{"compound": "triclinic C16H8S4Se4", "space_group": "P-1", "method": "HSE06", "theoretical band gap [eV]": 3.42}
{"compound": "monoclinic K2Np2TiS6", "space_group": "C2/m", "method": "HSE06", "theoretical band gap [eV]": 0.38}
{"compound": "monoclinic SrBiAlS4", "space_group": "P2_1/m", "method": "r2SCAN+rVV10", "theoretical band gap [eV]": 2.12}
{"compound": "hexagonal Cs2TcH9", "space_group": "P-62m", "method": "HSE06", "theoretical band gap [eV]": 5.75}
{"compound": "monoclinic CrV2O6", "space_group": "C2", "method": "HSE06", "theoretical band gap [eV]": 2.63}
{"compound": "triclinic C15H11NO2S", "space_group": "P-1", "method": "HSE06", "theoretical band gap [eV]": 3.38}
{"compound": "SrCaSiO4", "space_group": "P21/m", "method": "HSE06", "theoretical band gap [eV]": 6.34}
{"compound": "tetragonal ScAu4", "space_group": "I4/m", "method": "r2SCAN", "theoretical band gap [eV]": 0.00}
{"compound": "triclinic C26H32B2N2P2", "space_group": "P-1", "method": "r2SCAN+rVV10", "theoretical band gap [eV]": 4.05}
{"compound": "Ti3GeN2", "space_group": "P63/mmc", "method": "HSE06", "theoretical band gap [eV]": 0.00}
{"compound": "Rb2H4TeO6", "space_group": "C2/c", "method": "HSE06", "theoretical band gap [eV]": 4.78}
{"compound": "hexagonal PaHBr2", "space_group": "P6_3/mmc", "method": "HSE06", "theoretical band gap [eV]": 0.21}